At the GW (G0W0@HSE06) level, Cd3HgSe4 (space group Pmm2) shows a computed band gap of 1.04 eV.
According to PBEsol+DMFT, orthorhombic Ni3Sb2 (space group Ibam) (+2% isotropic strain within the (001) plane) has a computed band gap of 0.00 eV.
According to vdW-DF-cx, W3S2Se2Te2 (space group P3m1) (-2% biaxial strain in the (0001) plane) (remark: doubtful: the gap is so narrow that the bands may be crossed or inverted) has a computed band gap of 0.04 eV.
According to OFR2, hcp Al (space group P6_3/mmc) has a computed band gap of 0.00 eV. When Al (phase not stated) is measured, the band gap is 0 eV (a metal, no gap).
At the HSE06 level, PuPt2Si2 (space group P4/nmm) (remark: not the ground state) shows a computed band gap of 0.00 eV.
At the vdW-DF3-opt1 level, tetragonal CdInAgSiSe4 (space group I-4) (remark: doubtful: the gap is so narrow that the bands may be crossed or inverted) shows a computed band gap of 0.12 eV.
According to HSE06+D3(BJ), monoclinic C18H8N4O2 (space group C2/m) has a computed band gap of 2.85 eV.
According to PBEsol+D3(BJ), monoclinic C10H6Tl2F4N4 (space group C2/m) has a computed band gap of 1.71 eV.